Calculated properties

InSbS (C2/m) by DFT (r2SCAN) => electronic permittivity by r2SCAN 8.69
BaLaAgSe3 (Cmcm) by r2SCAN+rVV10 => volume 28.6 Å³/atom
Mn2Fe3Ge (I41/amd), (100) surface by DFT (r2SCAN) => work function 4.31 eV
SrNiSn₃ intermetallic (I4mm, #107), (112) slab by RPBE => adsorption energy of whole CO2 in RPBE -0.42 eV
niobium selenide Nb₂Se₃ (P2₁/m, #11) by DFT (r2SCAN) => shear modulus 44 GPa, Young's modulus 109 GPa
zirconium nitride Zr₃N (P6₃/mmc, #194), (101̄0) slab by DFT (r2SCAN) => work function 3.67 eV
SnTaO3 (C2) by DFT (r2SCAN) => bulk modulus 72 GPa
TiMoPd6 (Pmm2), (001) surface by DFT (r2SCAN) => surface energy 1.77 J/m2